{"compound": "Zr16Cu15N16S16", "space_group": "R3m, #160", "method": "r²SCAN", "net magnetic moment [μB per atom]": 0.00}
{"compound": "Ca2La3Si3", "space_group": "P63/mcm", "method": "PBEsol", "remark": "the magnetic order is undecided", "largest atomic moment [μB]": 0.05, "magnetisation [T]": 0.03, "size of the spin polarisation at Fermi level [%]": 13}
{"compound": "ScMgYO4", "space_group": "Pnma, #62", "method": "r²SCAN", "net magnetic moment [μB per atom]": 0.00}
{"compound": "GaAgZrSc", "space_group": "F-43m, #216", "method": "r²SCAN", "density [g/cm³]": 6.69, "energy above competing phases [meV/atom]": 121, "cohesive energy [eV/atom]": 4.24, "states at Fermi level [per eV per atom]": 0.41}
{"compound": "Rb2V3O8", "space_group": "P4bm", "method": "r²SCAN", "volume [Å³ per atom]": 17.1}
{"compound": "LiThB4C4", "space_group": "P4/mnc", "system": "(001) surface", "method": "RPBE", "adsorption energy of C by RPBE [eV]": 3.00}
{"compound": "RbK2Li9Nb12O24", "space_group": "P-31m", "method": "r²SCAN", "shear modulus [GPa]": 105, "Young's modulus [GPa]": 258}
{"compound": "CdLuAsSe", "space_group": "P6_3mc, #186", "method": "DD-r²SCANH with spin-orbit coupling", "excess of the least direct gap over the band gap by DD-r2SCANH [eV]": 0.39}
{"compound": "Sc2BiSbO8", "space_group": "P2/c, #13", "method": "r²SCAN+rVV10", "density [g/cm³]": 6.32, "energy above competing phases [meV/atom]": 21, "cohesive energy [eV/atom]": 5.46}
{"compound": "Cr5Li4F30(11-1) slab", "space_group": "P-1, #2", "method": "r²SCAN+U+rVV10", "surface energy [J/m²]": 0.22}
{"compound": "Cs3Al2H3F6", "space_group": "R-3c", "method": "HSE06", "theoretical band gap [eV]": 6.64}
{"compound": "NbLiO2F2", "space_group": "P2_1/c, #14", "method": "r²SCAN+rVV10", "volume [Å³ per atom]": 11.1}
{"compound": "RhNi6O8", "space_group": "Fm-3m, #225", "method": "r²SCAN", "density [g/cm³]": 6.68, "cohesive energy [eV/atom]": 4.81, "states at Fermi level [per eV per atom]": 0.275}
{"compound": "strontium sulfate", "space_group": "P2_1/c, #14", "method": "derived from a search for surface states (r²SCAN)", "remark": "may differ on a face or cut of like energy", "share of the crystal's semilocal gap that the face keeps [%]": 94}
{"compound": "Bi2O8Se2(010) slab", "space_group": "P-1, #2", "method": "r²SCAN+rVV10", "remark": "about 0.7 eV less on a face of like energy", "semilocal electron affinity [eV]": 4.14, "semilocal ionisation energy [eV]": 7.64}
{"compound": "Ni5Ac", "space_group": "P6/mmm, #191", "method": "r²SCAN", "root-mean-square Fermi velocity [10⁵ m/s]": 3.42, "plasma frequency along a [eV]": 3.70, "plasma frequency along b [eV]": 3.70, "plasma frequency along c [eV]": 4.32}
{"compound": "SnCdCu2TeSe3", "space_group": "Cm, #8", "method": "HSE06+D3", "net magnetic moment [μB per atom]": 0.00}
{"compound": "IrZr3", "space_group": "P4/mmm, #123", "method": "r²SCAN", "density [g/cm³]": 9.52, "energy above competing phases [meV/atom]": 105, "cohesive energy [eV/atom]": 6.52, "states at Fermi level [per eV per atom]": 0.93}
{"compound": "AlZnHgCuTe4", "space_group": "I-4, #82", "method": "DD-r²SCANH with spin-orbit coupling", "theoretical band gap [eV]": 1.35}
{"compound": "Mg4NiV3P16O48", "space_group": "P-1", "method": "r²SCAN+U", "remark": "the magnetic order is undecided", "largest atomic moment [μB]": 2.25, "magnetisation [T]": 0.07, "lead of parallel spins over the best other order [meV per magnetic atom]": -1}
{"compound": "PtLa2O4", "space_group": "I4/mmm, #139", "method": "r²SCAN", "volume [Å³ per atom]": 15.0}
{"compound": "Nb2MgO5", "space_group": "Cmcm, #63", "method": "r²SCAN", "shear modulus [GPa]": 65, "Young's modulus [GPa]": 172}
{"compound": "Ga2Ir2Ge", "space_group": "P-4c2, #116", "method": "r²SCAN", "density [g/cm³]": 12.72, "cohesive energy [eV/atom]": 5.18, "states at Fermi level [per eV per atom]": 0.058}
{"compound": "Al2AsP", "space_group": "P3m1, #156", "method": "HSE06", "theoretical least direct gap [eV]": 2.73, "theoretical band gap with spin-orbit coupling [eV]": 2.31}